Calculated properties

InGa2Al2As5 [R3m]; PET-OMAD-S (machine-learned potential); volume per atom 24 Å3/atom